Task: estimate the DFT-LDA result for an Ag5Cu2(100) slab in C2/m, #12 (9.5 Å slab).
Answer: calculated energy band gap 0.0 eV

Task: estimate the HSE06 hybrid DFT result for AsTe in Fm-3m, #225.
Answer: calculated energy band gap 0.0 eV

Q: What does HSE06 hybrid DFT give for the (100) surface of CsGaP in Immm (7.7 Å film)?
A: The calculated energy band gap is 1.3 eV.

Q: What does r2SCAN meta-GGA give for Ba2GeAs2 in P21/c, #14?
A: The calculated energy band gap is 0.7 eV.

Task: estimate the HSE06 hybrid DFT result for a Cu2GeO3(010) slab in Cc, #9 (10.6 Å slab).
Answer: calculated energy band gap 1.8 eV

As measured, In0.5Ga0.5P (alloy, F-43m) has a band gap of 1.9 eV (298 K, direct, random alloy (disordered Ga/In)).
Q: What does r2SCAN meta-GGA give for ordered In0.5Ga0.5P in Cmmm, #65?
A: The calculated energy band gap is 1.5 eV.

Q: What does HSE06 hybrid DFT give for a BaRhO6I(11-20) slab in P312, #149 (10.5 Å slab)?
A: The calculated energy band gap is 2.4 eV.

Q: What does DFT-LDA give for NiAl12 in Im-3, #204?
A: The calculated energy band gap is 0.0 eV.

Q: What does r2SCAN+SOC give for the (11-20) surface of Nb3WC4 in R-3m (4.7 Å film)?
A: The calculated energy band gap is 0.0 eV.

Q: What does DFT (PBEsol) give for a NbMo4Cr(101) slab in P4/mmm, #123 (11.8 Å slab)?
A: The calculated energy band gap is 0.0 eV.

Q: What does r2SCAN meta-GGA give for SnPtO4 in Cmmm, #65?
A: The calculated energy band gap is 0.2 eV.

Task: estimate the BEEF-vdW result for LaBiO2Te in I4mm, #107.
Answer: calculated energy band gap 0.9 eV